DFT results

We ran rev-vdW-DF2 on Rh(cyclo[C(CH$_2$)CHCHCHCH])/Rh(100) (remark: an adsorbate's ring lies on the surface, and has nearly left its metal) and found that its net Bader charge of the adsorbate is -0.18 e, its work-function difference between the surface with and without the adsorbate, one adsorbate per 1.16 nm² is -0.86 eV and its ω$_{max}$ of the adsorbate (harmonic) is 3096 1/cm.
We ran HSE06 on r²SCAN geometries on a Zn atom (bonded to 4 O; 3.49 Å from the defect) at an O vacancy holding two H (charge +2; as one H on metal and a hydroxyl; the missing O was bonded to 4 Zn; nearest metals Zn at 1.9 Å, Zn at 2.0 Å, Zn at 2.4 Å, Zn at 2.7 Å and Zn at 3.5 Å) in amorphous Ga-Zn mixed oxide with a molar Ga-to-Zn ratio of 1:5 (remark: such values missed their lab check; a learned potential made the glass; the sign means little, as η is near 1) and found that its C_Q(⁶⁷Zn) is 13.2 MHz.
When the point defect Os$_{\mathrm{B}}$ in TiB$_2$ in P6/mmm, hexagonal (chemical potentials bounded by the elemental phases or spontaneous vacancy formation, competing compounds not considered) is calculated with DFT-r2SCAN (remark: not checked against measurements; may not be converged with the cell's size), the solution energy of Os under Ti-rich conditions, relative to bulk Os is 6.52 eV and the solution energy of Os under B-rich conditions, relative to bulk Os is 8.20 eV.
We ran r²SCAN with a full core hole on an O atom (neighbours Ga at 1.87 Å (which has 4 O), Ga at 1.88 Å (4 O), Ga at 2.07 Å (5 O)) in amorphous Ga-Zn mixed oxide with a molar Ga-to-Zn ratio of 1:1 (no defects, quench #4, broadening = 1 eV, energy calibrated to expt. ZnO peak) (remark: such values missed their lab check; a learned potential made the glass) and found that its O K-edge XANES onset energy at σ = 0.25 Mb is 532.87 eV, its spectral centroid E$_c$ of the oxygen K-edge absorption in the range 528 to 548 eV is 538.47 eV and its energy of the absorption maximum in the single-peaked O K-edge spectrum is 535.0 eV.
We ran DD-PBE0 on Cl on O's site in amorphous InGaZnO4 (cooled at 270 K/ps) (mean over sites) (remark: a learned potential made the glass; not checked against measurements) and found that its energy of the oxygen vacancy filling reaction with half a molecule of Cl$_2$ (defect charge 0 unfilled and +1 filled, Fermi level at the conduction band minimum, negative if favoured) is -1.59 eV.
When the reaction SbH* → Sb* + H* (decomposition of an adsorbed fragment; the group's H moves to a surface Si atom that is two bonds from its site) bridging the two atoms of one dimer (Si and Si) on otherwise clean pseudomorphic Si$_{0.5}$Ge$_{0.5}$(001)-2×1 on Si (−2.0% in-plane strain) (surface cell area 2.36 nm²) is calculated with transition-state theory on RPBE//r²SCAN+rVV10 (remark: r2SCAN+rVV10 missed its lab check on barriers; one random arrangement of the alloy), the log10 of the rate constant in s⁻¹ at 400 °C is 10.6, the log10 of the rate constant in s⁻¹ at 600 °C is 11.0, the log10 of the rate constant in s⁻¹ at 800 °C is 11.4 and the log10 of the rate constant in s⁻¹ at 1000 °C is 11.6.
We ran unimolecular rate theory on r²SCAN-D4//PBE0-D3(BJ) on gaseous cyclo[C(CHCHO)CHCHCHCH] (10 Pa in 100 Pa N$_2$) (remark: the same calculation in ωB97M-V missed its lab check on main-group rates; faster routes may be missing) and found that its log10 of the upper limit to the total single-step unimolecular decomposition rate in s⁻¹ at 100 °C is -22.8, its log10 of the upper limit to the total single-step unimolecular decomposition rate in s⁻¹ at 200 °C is -14.4, its log10 of the upper limit to the total single-step unimolecular decomposition rate in s⁻¹ at 300 °C is -8.9, its log10 of the upper limit to the total single-step unimolecular decomposition rate in s⁻¹ at 400 °C is -5.0 and its lower bound on the temperature at which the total one-step unimolecular decomposition rate reaches 0.01 s⁻¹ is 505 °C.
When nickel at the Mo(110)//bcc Ta(110) coincidence interphase boundary (area per solute 0.63 nm², surface cell ratio 9:8, relative rotation 19.5°, residual Ta strain 1.1% / 1.1%) is calculated with RPBE (remark: the same calculation in r2SCAN missed its lab check; an idealized interface, with no sites tried inside the Ta; an atom of the conductor has entered the other material), the ΔW$_{sep}$ per solute atom (Rice-Wang), solute on the Ta fracture surface, negative for embrittlement is -0.92 eV.